According to RPBE, a substitutional thorium impurity at the Σ5 (310)[001] symmetric tilt grain boundary in face-centered cubic iridium (one Th atom per 0.23 nm² of boundary, pulled along its normal at 0 K with the lateral lattice held, 44-site bicrystal 3.9 Å across at its narrowest with boundaries 14 Å apart) (remark: not checked against measurements) has a theoretical tensile strength change compared with the solute-free boundary of -21.8 %.

At the RPBE level, Zr substituting for Al at the Σ5 (210)[001] symmetric tilt grain boundary in CsCl-type NiAl (one Zr atom per 0.37 nm² of boundary, pulled along its normal at 0 K with the lateral lattice held, 88-site bicrystal 5.7 Å across at its narrowest with boundaries 14 Å apart) (remark: not checked against measurements; too small to tell from the scatter between runs) shows a theoretical tensile strength change compared with the solute-free boundary of -0.6 %.